DFT results

## clean Cu(111) surface, surface Cu atom (bonded to 9 Cu, and to As of the adsorbate; level with the adsorbate-free surface's top heavy atom) beside intact adsorbed AsCl3, adsorbate coverage of 1.14 per nm²
r2SCAN ΔSCF on r2SCAN+rVV10 geometries results
remark: its lab check passed, but had no case like this; at best metastable, as a reacted form is lower
binding energy E_b of the copper 2p3/2 level with respect to the Fermi energy after calibration to one experimental line: 933.19 eV
ΔE_B(Cu 2p3/2) relative to the substrate line: 0.39 eV
initial-state Cu 2p3/2 chemical shift referenced to the substrate signal: 0.49 eV
final-state (screening) contribution to the Cu 2p3/2 binding energy shift from the substrate line: -0.10 eV